{"compound": "wurtzite BeO", "space_group": "P6_3mc", "system": "substitutional barium impurity at the beryllium site (BaBe)", "method": "r²SCAN", "remark": "this charge state isn't settled", "distance from the Ba atom to its nearest neighbour, O (charge +1) [Å]": 2.16, "displacement of the Ba atom from the lattice site (charge +1) [Å]": 0.14, "distance from the Ba atom to its nearest neighbour, O (charge 0) [Å]": 2.24, "displacement of the Ba atom from the lattice site (charge 0) [Å]": 0.12, "distance from the Ba atom to its nearest neighbour, O (charge -2) [Å]": 2.25, "displacement of the Ba atom from the lattice site (charge -2) [Å]": 0.02}
{"compound": "zinc-blende SiGe", "system": "substitutional nickel impurity at the silicon site (NiSi), an ordered alloy, charge -1, spin 1/2, about Cs symmetry, nucleus: Ni with 4 Ge at 2.29 to 2.35 Å, part of the defect and with the most spin", "method": "PBEsol on HSE06 geometries", "remark": "not checked against measurements; not the lowest state that a search found; not HSE06's ground state", "quadrupole coupling eQVzz/h of ⁶¹Ni [MHz]": -26.8}
{"compound": "B+La co-substituted rocksalt AlN (cation-site fractions: 4.17% B, 4.17% La)", "system": "stress-free, one quasi-random Al44B2La2N48 cell", "method": "HSE06 on r2SCAN+rVV10 geometries", "remark": "this method missed its lab check", "computed band gap (counting any defect levels) [eV]": 4.71}
{"compound": "the reaction AlH(CH3)2* → AlH(CH3)* + CH3* on Al-terminated RuAl(100) precovered with 1.9 PF3 per nm²", "system": "1.07 nm² cell", "method": "harmonic transition-state theory on optB88-vdW//rev-vdW-DF2", "remark": "the same calculation in rev-vdW-DF2 missed its lab check on clean surfaces' barriers", "log10 of the backward rate constant in s⁻¹ (300 °C, per site at unit coverages)": 8.9, "log10 of the reaction probability per collision from the gas (300 °C, if the layer doesn't block it)": 0.0}